Simulation summary

## MgHfNi2Bi2 [I-42d], (110) surface, 4.4 Å film
optB88-vdW results
calculated bandgap energy: 0.21 eV

## Ca2PtAu [Amm2], (010) surface, 7.8 Å film
DFT-LDA results
calculated bandgap energy: 0.00 eV

## Li3NbO4 [I-43m], Ni substituting for Li, 1 in 12
PBEsol+DMFT results
highest long-lived on-site d-electron moment in the paramagnetic (PM) phase: 0.961 Bohr magnetons
maximum equal-time d-shell moment: 1.030 Bohr magnetons

## SrFeO6I [P312, #149], (11-20) surface plane, t_film = 5.2 Å
GGA-PBEsol results
remark: not the ground state
calculated bandgap energy: 0.65 eV

## Zr3Co2PdAl3 intermetallic [P-62m, #189], (10-10) surface plane, t_film = 18.0 Å
HSE06 hybrid DFT results
electron work function: 3.80 eV

## Y2NiAs2 [P63/mmc]
PET-OMat-S (machine-learned potential) results
bulk modulus B_0: 92 GPa

## Pt2S2SeTe [P2/m, #10], neutral v_Se defect, pure-element reservoirs, 24-atom supercell
r²SCAN+rVV10 results
E_f: 2.06 eV

## Zr4Cu2Au2AlGa3 [Cmm2, #35]
MACE-MPA-0 (machine-learned potential) results
Voigt–Reuss–Hill shear modulus: 39.08 GPa
VRH Young's modulus: 103.9 GPa
highest Γ-point phonon frequency of the simulation cell: 263.1 cm⁻¹
mixing energy relative to Zr4Au4AlGa3 and Zr4Cu4AlGa3 in the P-43m structure: 6.649 meV/atom
Poisson's ratio (Hill): 0.329
longitudinal sound velocity v_l (polycrystalline): 4.404 km/s

## RbKSb2S4 [C2, #5], (100) surface plane, t_film = 11.4 Å
GGA-PBEsol results
ionization energy: 4.78 eV

## Ag2SnSe3 (silver tin selenide) [Cmc21, #36], (010) surface plane, t_film = 7.3 Å
HSE06 hybrid DFT results
surface energy: 0.13 J/m2

## BeP2 (beryllium phosphide) [P21/c, #14], (001) surface plane, t_film = 10.3 Å
GGA-PBEsol results
ionization energy: 5.27 eV

## AlGa4NP4 [P1]
HSE06 hybrid DFT results
mass per unit volume: 4.073 g/cc
average nearest-neighbour interatomic distance: 2.154 Å
a: 5.258 Å
length of lattice vector b: 6.421 Å
lattice parameter c: 6.430 Å
avg. NN distance (Al): 1.911 Å